Computed values

Within r2SCAN ΔSCF on r2SCAN+rVV10 geometries, an F atom (in F5Mo; bonded to Mo, and to In of the surface; F-Mo 2.07 Å, F-surface In 2.17 Å) of reacted MoF6 (split into F5MoO (with O from the slab, on In) and F (on In)) on C-type (bixbyite) In2O3(111) without adsorbates (adsorbate coverage of 0.56 per nm²) (remark: its lab check passed, but had no case like this; other products may be lower) is found to have a F 1s core-level binding energy (CLBE, from the surface's pre-adsorption vacuum level, aligned to one measured peak) of 690.17 eV.
Within PBEsol ΔSCF on r2SCAN+rVV10 geometries, an F atom (bonded to 2 Hf of the surface) of reacted ClF3 (split into ClF2 (on Hf) and F (on Hf)) on amorphous HfO2 surface at a coverage of 6.7 F atoms per nm² (adsorbate coverage of 0.84 per nm²) (remark: its lab check passed, but had no case like this; one small patch, and a learned potential made the glass; the surface is metastable, as it has a lower form; other products may be lower) is found to have a F 1s core-level binding energy (CLBE, from the surface's pre-adsorption vacuum level, aligned to one measured peak) of 689.97 eV.
An F atom (bonded to Ti) of intact adsorbed TiF4 on bare Ru(0001) (coverage 0.99 per nm²) was studied in PBEsol ΔSCF on r2SCAN+rVV10 geometries (remark: its lab check passed, but had no case like this), where its F 1s core-level binding energy (CLBE, Fermi-level reference, aligned to one measured peak) equals 683.88 eV.
Within PBEsol ΔSCF on r2SCAN+rVV10 geometries, a surface F atom (bonded to Al; 0.1 Å below the adsorbate-free surface's top heavy atom; one of 4 alike) beside intact adsorbed BCl3 on AlN (0001) face with adsorbed fluorine (F/top-layer Al atomic ratio = 0.75) (adsorbate coverage of 1.00 per nm²) (remark: its lab check passed, but had no case like this; the slab has an unscreened polarization field; the slab's own field lowers the top's lines by roughly 0.55 eV against the substrate's; a bond of the surface opens) is found to have a F 1s core-level binding energy (CLBE, from the surface's pre-adsorption vacuum level, aligned to one measured peak) of 690.12 eV.